When Zn4S3Se (Pm, #6) is calculated with GGA-PBEsol, the average electron effective mass is 0.15 m_e.